DFT results

the dissociation of adsorbed OBO into adsorbed BO and O on Ru(10-15) was studied in rev-vdW-DF2, where its TS B···O distance (bond cleavage) equals 2.06 Å, its magnitude of the imaginary frequency at the transition state in the rigid-slab approximation equals 272 cm⁻¹, its transition-state net Bader charge of the adsorbate equals -1.06 e and its zero-point energy contribution to the forward activation barrier equals -0.04 eV.